DFT results

We ran DFT (PBEsol) on a neutral Rh-on-V antisite in VRh7 in Fm-3m (32-atom cell) and found that its N(E) within ~0.4 eV of EF is 1.152 states/eV per atom. We ran TM on ordered La₂Ru₂Al₀.₅Ga₀.₅ in C2, no. 5 and found that its N(E) within ~0.4 eV of EF is 0.686 states/eV per atom and its enthalpy of mixing ΔH_mix from the C2/c end members La₂Ru₂Al and La₂Ru₂Ga is 0.327 meV atom⁻¹. When neutral B at an interstitial site in Mg₃Ir₂RhIn₃ in P6̄2m, no. 189 (27-atom simulation cell) is calculated with DFT (PBEsol), the N(E) within ~0.4 eV of EF is 0.402 states/eV per atom. We ran hybrid DFT (HSE06) on ordered Ge₂.₅Si₁.₅C₃ in Cm, no. 8 and found that its N(E) within ~0.4 eV of EF is 0.092 states/eV per atom. When Mg substituting for Mn in Y₂MnPt₃Si₄ in P4̄m2, no. 115 (sublattice concentration 1/4) is calculated with r²SCAN+rVV10, the N(E) within ~0.4 eV of EF is 0.352 states/eV per atom, the spin polarization near EF is 2.48 %, the M_tot per cell is 10.64 μB and the maximum site-projected spin moment is 3.581 μB. We ran SG4 on a neutral Pt interstitial in Y₂Pt₄CuGe₃ in P4̄m2, no. 115 (30-atom simulation cell) and found that its N(E) within ~0.4 eV of EF is 0.432 states/eV per atom. We ran DFT (r2SCAN) on Ta substituting for Zr (next to 6 N) in Hf₃Zr₂C₂N₃ in R3m, no. 160 (25% Ta substitution) and found that its N(E) within ~0.4 eV of EF is 0.249 states/eV per atom. When a neutral Mg vacancy in SrMg4Pd2 in P42/mnm (28-atom cell) is calculated with SG4, the N(E) within ~0.4 eV of EF is 0.438 states/eV per atom. We ran DFT (LDA) on CaMgGa₂ in P4/mmm, no. 123 and found that its N(E) within ~0.4 eV of EF is 0.339 states/eV per atom. When As substituting for P in AgCuPS₄ in I4̄, no. 82 (sublattice concentration 1/5) is calculated with DFT (r2SCAN), the N(E) within ~0.4 eV of EF is 0.576 states/eV per atom. We ran HISS on a neutral Sn vacancy (13-fold site) in Ca₂Au₃Sn₂ in C2/m, no. 12 (42-atom simulation cell) and found that its N(E) within ~0.4 eV of EF is 0.240 states/eV per atom. When ordered W₂.₅Mo₀.₅Al in P4̄m2, no. 115 is calculated with BEEF-vdW, the N(E) within ~0.4 eV of EF is 0.406 states/eV per atom. When P substituting for N in Ta5MoN6 in P-6 (16.7% P) is calculated with hybrid DFT (HSE06), the N(E) within ~0.4 eV of EF is 0.218 states/eV per atom. When Sc substituting for Zr (14-fold site) in Zr3Pt5 in P4/mmm (1 in 12) is calculated with r²SCAN+rVV10, the N(E) within ~0.4 eV of EF is 0.435 states/eV per atom. We ran DFT (r2SCAN) on a neutral Ni vacancy (site 1 of 4) in RhNi4CuAl6 in Amm2 (24-atom cell) and found that its N(E) within ~0.4 eV of EF is 0.384 states/eV per atom. We ran DFT (r2SCAN) on Ni substituting for Hf in hafnium disilicide (HfSi₂) in C2/c, no. 15 (sublattice concentration 1/10) and found that its N(E) within ~0.4 eV of EF is 0.225 states/eV per atom.